Simulation summary

Rh self-diffusion along the Σ3 (112)[1-10] symmetric tilt grain boundary in fcc Rh was studied in PBEsol (remark: the same calculation in r2SCAN missed its lab check), where its v_Rh migration energy, [1-10] direction equals 0.95 eV, its v_Rh migration energy, [11-1] direction equals 0.74 eV, its Em(Rh_i) along [1-10], self-interstitial equals 0.48 eV and its Em(Rh_i) along [11-1], self-interstitial equals 0.48 eV.
Rh self-diffusion along the coincidence interface of Rh(111) with N-terminated wurtzite AlN(000-1) (near-coincidence 4:3 cell, rotated through 30°, AlN layer under -0.1% and -0.1% in-plane strain) was studied in r2SCAN (remark: this method missed its lab check; an idealized interface; may depend on the cell's width), where its v_Rh migration energy, [-101] direction equals 1.59 eV, its v_Rh migration energy, [1-21] direction equals 1.59 eV, its Em(Rh_i) along [-101], self-interstitial equals 0.10 eV and its Em(Rh_i) along [1-21], self-interstitial equals 0.10 eV.
Within RPBE, Rh self-diffusion along the coincidence interface of Rh(111) with Ti-terminated TiN(111) (matched at 16:13 surface cells, rotated by 13.9°, TiN strained by -0.4% and -0.4%) (remark: the same calculation in r2SCAN missed its lab check; an idealized interface) is found to have a v_Rh migration energy, [-101] direction of 1.66 eV, a v_Rh migration energy, [1-21] direction of 1.66 eV, an Em(Rh_i) along [-101], self-interstitial of 1.26 eV and an Em(Rh_i) along [1-21], self-interstitial of 1.26 eV.